{"compound": "trigonal magnesium orthogermanate (Mg2GeO4)", "space_group": "P-3m1, no. 164", "method": "PBEsol0", "calculated electronic band gap [eV]": 6.25, "measured": "Mg2GeO4 (spinel, Fd-3m): optical gap 5.1 eV (film, spectroscopic ellipsometry)"}
{"compound": "rhombohedral Li4SrAs2", "space_group": "R-3m, no. 166", "method": "HSE06", "calculated electronic band gap [eV]": 1.47}
{"compound": "Rb2KOCl", "space_group": "Cmcm", "system": "(110) surface, 7.9 Å film", "method": "HSE06", "calculated electronic band gap [eV]": 1.69}
{"compound": "MgAg2TiSe4", "space_group": "I-4", "system": "(100) surface, 14.8 Å film", "method": "HISS", "calculated electronic band gap [eV]": 1.97}